Relaxed structures from a DFT study of the aqueous cleavage of the Ti-N bond of TiF3-NH2 (a cluster model of the oxidised surface of a nitride of Ti) by HCl; 3 further explicit waters, its parts already together

They can include metastable forms and fragments. Learned potentials proposed many of the starting structures.

The reactants' complex (1 Cl, 3 F, 9 H, 1 N, 3 O and 1 Ti atoms, singlet), relaxed in B3LYP-D4 in a continuum of water:
18
pbc="F F F"
F 2.829 -0.778 0.65
Ti 1.516 0.442 0.528
F 2.416 1.709 -0.388
F 1.642 1.089 2.193
N 0.173 -1.136 1.242
Cl -1.294 -2.227 -1.574
O -2.182 0.743 -1.159
O -0.256 1.523 0.384
O 0.952 -0.268 -1.352
H -0.525 -0.745 1.882
H -0.35 -1.627 0.5
H 0.695 -1.847 1.763
H -2.041 -0.223 -1.31
H -3.055 0.812 -0.741
H -1.028 1.225 -0.212
H -0.639 1.891 1.197
H 0.928 0.359 -2.094
H 0.22 -0.942 -1.508

The products' complex (1 Cl, 3 F, 9 H, 1 N, 3 O and 1 Ti atoms, singlet), relaxed in B3LYP-D4 in a continuum of water:
18
pbc="F F F"
F 0.811 -0.866 -1.014
Ti 1.582 0.496 0.056
F 2.525 2.022 0.496
F 3.111 -0.526 0.215
N -1.893 -1.178 -0.59
Cl -0.294 1.896 -0.653
O -1.778 -0.369 2.154
O 0.83 0.089 1.618
O 2.476 1.041 -2.066
H -1.98 -0.906 0.412
H -0.889 -1.118 -0.86
H -2.443 -0.536 -1.17
H -1.951 -1.023 2.85
H -2.272 0.424 2.419
H 1.914 0.766 -2.808
H -0.122 -0.068 1.858
H -2.238 -2.135 -0.723
H 2.611 1.994 -2.193

An intermediate (1 Cl, 3 F, 9 H, 1 N, 3 O and 1 Ti atoms, singlet), relaxed in B3LYP-D4 in a continuum of water:
18
pbc="F F F"
F -1.854 -2.417 -0.816
Ti -1.023 -0.867 -1.216
F -0.004 -1.547 -2.57
F -1.612 0.054 0.279
N 0.565 -1.577 0.14
Cl -2.678 -0.027 -2.602
O -0.22 0.879 2.5
O 0.214 0.804 -1.459
O 1.229 2.094 0.546
H 1.23 -0.835 0.374
H 0.176 -1.921 1.022
H 1.098 -2.345 -0.276
H -0.723 1.474 3.077
H -0.865 0.557 1.838
H 0.888 0.751 -2.156
H 0.623 1.318 -0.68
H 0.783 1.71 1.344
H 2.172 1.896 0.655
